wurtzite zinc monosulfide (10-10) surface (space group P6_3mc), 6.6 Å film by PBE -> IP 5.9 eV [lab value: ZnS (phase not stated): ionisation energy = 7.5 eV (photothreshold)]
Hf4CN3 (space group Pm-3m) by WC -> electronic DOS in a window of about ±0.4 eV centered on the Fermi energy 0.255 states/eV per atom
HfTiN2Cl2 (space group Pmm2), freestanding sheet, 1 layer by rev-vdW-DF2 (remark: doubtful) -> CBM depth below vacuum 5.1 eV
CoNiCu (1 1 0) surface (space group I4mm), 8.7 Å film by PBE (remark: doubtful: it includes the strain energy of another functional's geometry) -> surface energy 2.3 J/m²
Lu2Pd2In (1 0 0) surface (space group P4/mbm), 3.8 Å film by PBEsol -> WF 3.3 eV
In2BAlN4 (1 0 0) surface (space group I-4), 4.6 Å film by PBEsol -> WF 4.2 eV
AuIn2 (space group Fm-3m), neutral Au interstitial, 24-atom cell by optB88-vdW -> electronic DOS in a window of about ±0.4 eV centered on the Fermi energy 0.303 states/eV per atom
lithium metatantalate (LiTaO3) (space group Cmcm), (1 0 0) surface, 6.6 Å film by LDA -> theoretical direct band gap 4.149 eV [lab value: bulk LiTaO3 (R3c): smallest direct gap = 4.9 eV (298 K)]
2H-barium manganese trioxide (11-20) surface (space group P6_3/mmc), 5.8 Å film by PBE (remark: not the ground state) -> surface energy 0.7 J/m²
TiMo (0 1 0) surface (space group Cmmm), 9.3 Å film by WC -> electronic DOS in a window of about ±0.2 eV centered on the Fermi energy 1.194 states/eV per atom
W2Ta3 (space group Fmmm), neutral point defect O_i, 35-atom cell by PBEsol -> electronic DOS in a window of about ±0.4 eV centered on the Fermi energy 0.712 states/eV per atom
ZnHgTe2 (space group P-4m2) by MACE-MPA-0 (machine-learned potential) -> V/N 33 Å³ per atom
Ni2CdO4 (space group I4_1/a), point defect Li_Cd, 1 in 4 by PBEsol -> cell parameter a 5.982 Å, c-axis lattice parameter 8.155 Å, mean dopant-site bond length (CN = 4) 2.029 Å, relative change in mean atomic volume -3.185 %
TaW3Ag (space group Cm), (010) surface, 4.6 Å film by r2SCAN -> WF 4.6 eV
NbV2Si6 (space group C222) by AM05 -> theoretical band gap 0.0 eV
Ge2SbAuTe5 (space group P3m1), point defect Bi_Ge (site 1 of 2), 1 in 8 by r2SCAN -> electronic DOS in a window of about ±0.4 eV centered on the Fermi energy 0.479 states/eV per atom
InAlGaSe2S, freestanding sheet by r2SCAN -> alloy formation energy referenced to the corresponding InGa2Se2S and InAl2Se2S sheets -13.00 meV per atom
MgZn4S5 (1 0 0) surface (space group I-4), 17.1 Å film by PBEsol -> mean distance to the closest neighbouring atom 2.276 Å, film thickness t from the outermost nuclear positions 16.87 Å, min. internuclear distance 2.123 Å
BiSb5Ni6 (space group R32) by PBEsol -> mass density 9.419 g/cm^3, mean distance to the closest neighbouring atom 2.556 Å, cell parameter a 6.833 Å, c-axis lattice parameter 15.30 Å, Bi–neighbour distance averaged over the 6 closest atoms 2.670 Å, Sb–neighbour distance averaged over the 6 closest atoms 2.599 Å
hcp cobalt metal (10-10) surface (space group P6_3/mmc), 10.6 Å film by RPBE (remark: doubtful: it includes the strain energy of another functional's geometry) -> surface energy 2.7 J/m² [lab value: Co (β (HCP), P63/mmc): mean surface energy = 2.1 J/m²]
CoNiSi4 (space group C2/m) by LDA -> cell parameter a 6.500 Å, b-axis lattice constant 3.747 Å, c-axis lattice parameter 6.508 Å, mass density 5.112 g/cm^3, mean distance to the closest neighbouring atom 2.279 Å, Co–neighbour distance averaged over the 8 closest atoms 2.281 Å
dipalladium silicide (Pd2Si) (space group P31m), neutral point defect Pd_Si (site 2 of 2), 27-atom cell by PBEsol -> electronic DOS in a window of about ±0.4 eV centered on the Fermi energy 0.406 states/eV per atom
Hg2SSe (10-10) surface (space group P6_3mc), 3.8 Å film by PBE -> IP 5.4 eV
Al4PAs3 (0 1 0) surface (space group Cm), 6.0 Å film by MACE-MPA-0 (machine-learned potential) -> surface energy 0.7 J/m²
Ta2NbN3 (space group Pmm2), neutral N vacancy (site 2 of 4), 24-atom cell, from the pure elements by PBE (remark: doubtful: it includes the strain energy of another functional's geometry) -> formation energy 3.5 eV
Pt3TeSe5 (space group P3m1), point defect P_Se (site 3 of 5), 20% P by rev-vdW-DF2 (remark: doubtful: the average over energy may be far from the value at the Fermi level itself, and can even change the other way) -> electronic DOS in a window of about ±0.4 eV centered on the Fermi energy 0.327 states/eV per atom
L10 NiFe (space group P4/mmm), (101) surface, 16.5 Å film by MACE-MPA-0 (machine-learned potential) -> surface energy 2.3 J/m²
HfWN2O2 (space group Pc), (010) surface, 15.1 Å film by PBEsol -> theoretical band gap 1.6 eV
rock salt lithium chloride (1 1 0) surface, 3.6 Å film by PBE -> theoretical direct band gap 5.249 eV [lab value: bulk LiCl (NaCl structure, Fm-3m): band gap = 9.4 eV]
Ag4Al (10-11) surface (space group R-3m), 7.5 Å film by PBEsol -> electronic DOS in a window of about ±0.2 eV centered on the Fermi energy 0.236 states/eV per atom
InGaAl2O6 (space group R3), neutral point defect Ga_Al (site 2 of 2), 40-atom cell, from the pure elements by MACE-MPA-0 (machine-learned potential) -> formation energy 3.0 eV
MnCoPtNi (space group Pmm2), (110) surface, 6.4 Å film by PBE -> magnetization M 1.7 μB/atom